Calculated properties

According to PBEsol+D3, an alpha-sodium antimony disulfide(001) slab (d$_{slab}$ = 11.3 Å) (remark: doubtful: it includes the strain energy of another functional's geometry) has a specific surface energy of 0.44 J/m².